DFT results

compound & symmetry & theory & result & measured \\
\hline
Sr$_2$AuP (strontium gold phosphide) & R$\bar{3}$m, no. 166 & r2SCAN & magnetic moment per atom 0.00 μB per atom & - \\
Li$_3$V$_2$O$_5$ (lithium vanadium oxide) & P$\bar{1}$, no. 2 & r²SCAN+U & mass density 3.91 g/cm³; E$_{hull}$ (compound itself excluded from the hull) 33 meV per atom & - \\
Cs-Zn-Bi compound CsZnBi & P6$_3$/mmc, no. 194 & r²SCAN+rVV10 & atomic volume 38.2 Å3/atom & - \\
ZnGaAsTe & Pmn21 & DD-r²SCANH with spin-orbit coupling & offset of the lowest direct gap above the band gap computed with DD-r²SCANH 0.00 eV & - \\
open-framework silicon (Si24) & - & r2SCAN & shear modulus G 52.3 GPa; E 130 GPa & Si (Fd-3m): shear modulus = 65 GPa (single crystal, approximate); Si (phase not stated): Young's modulus = 170 GPa (polycrystal, 298 K, polysilicon, uncertainty 10 GPa) \\
Pt2CrO6 & Pmn21 & r²SCAN+U & mass density 9.24 g/cm³; E$_{hull}$ (compound itself excluded from the hull) 44 meV per atom; density of states at the Fermi level 0.16 per eV per atom & - \\
KSeO$_3$ & P321, no. 150 & diffusion Monte Carlo on cohesion (with LDA's fixed nodes) & DMC cohesive energy 3.42 eV/atom & - \\
MnAlF$_5$ (manganese aluminum fluoride) & Cmcm, no. 63 & r²SCAN+rVV10 & mass density 3.53 g/cm³; E$_{hull}$ (compound itself excluded from the hull) 19 meV per atom; E$_{coh}$ 5.12 eV/atom & MnAlF5 (Ama2): density = 3.52 g/cm³ (pycnometry) \\
NaLaHf$_2$O$_6$ (sodium lanthanum hafnium oxide) & Imm2, no. 44 & r²SCAN+rVV10 & atomic volume 13.2 Å3/atom & - \\
CsTaSe$_3$ (cesium tantalum selenide) & P6$_3$mc, no. 186 & HSEsol & theoretical E$_{gap}$ 0.52 eV & - \\
Si$_2$B$_2$O$_7$ & C2, no. 5 & r2SCAN & ΔE$_f$ -2.76 eV/atom & - \\
CaOsSb & Pnma & r2SCAN & ΔE$_f$ -0.29 eV/atom & - \\